Computed values

* lead diselenide in Pa-3, No. 205, (111)-plane biaxial strain: -1.2%: LDA minimum optical phonon frequency ω_min at the Γ point (imaginary modes negative) 17.28 cm^-1
* Cu3AgCl4 in I-42m, No. 121: PBEsol volume 20.0 A^3/atom